Within r2SCAN+U, MgFeV4O12 (P2/m) is found to have a heat of formation of -2.36 eV atom⁻¹.
BaY₂Mo₄O₁₆ (C2/c, No. 15) was studied in r2SCAN+rVV10, where its heat of formation equals -2.78 eV atom⁻¹.
Ga₃P₄ (P6₃/mmc, No. 194) was studied in r2SCAN+rVV10, where its mean atomic volume equals 19.7 A^3/atom.
Within r2SCAN+rVV10, CoGa₂VTe₆ (Pc, No. 7) is found to have a maximum on-site magnetic moment of 2.19 Bohr magnetons, a μ0M of 0.00 T, a magnitude of the spin polarization at the Fermi level of 0.00 % and a ferromagnetic stabilization energy relative to the lowest competing magnetic order of -7 meV per magnetic atom.
Within DFT (r2SCAN), Mn3Pd2Zn (C2/m) is found to have a maximum on-site magnetic moment of 4.08 Bohr magnetons, a μ0M of 0.00 T, a magnitude of the spin polarization at the Fermi level of 0.00 % and a ferromagnetic stabilization energy relative to the lowest competing magnetic order of -28 meV per magnetic atom.
YFe (Cmcm, No. 63) (double counting: fixed, bands: r2scan, kelvin: 600) was studied in r2SCAN+DMFT at 600 K with a fixed double counting, paramagnetic, where its DMFT gap in the paramagnetic phase equals 0.0 eV, its largest persistent on-site moment along one axis in the paramagnetic DMFT solution equals 1.22 Bohr magnetons and its largest instantaneous local magnetic moment along one axis from DMFT equals 2.11 Bohr magnetons.
Within r2SCAN+rVV10, gallium selenide (GaSe) (Iba2, No. 45) is found to have a density of 5.34 g/cm^3, a signed distance to the hull of all other phases (positive above) of 130 meV/atom and a cohesion energy of 3.40 eV atom⁻¹. When GaSe (hexagonal) is measured, the density is 5.03 g/cm³ (300 K).
Within DFT (r2SCAN), CdZr₂O₂ (I4/mmm, No. 139) is found to have a net magnetic moment μ of 0.00 μ_B/atom.